Calculated properties

We ran HSE06 on r²SCAN geometries on an In atom (bonded to 5 O at 2.05 to 2.24 Å) in InGaZnO$_{4}$ in a low-density amorphous state at 5.24 g/cm³ (defect-free, quenched sample 8) (remark: such values missed their lab check, which had only other elements; a learned potential made the glass) and found that its ¹¹⁵In nuclear quadrupole coupling constant (C_Q) is 150 MHz.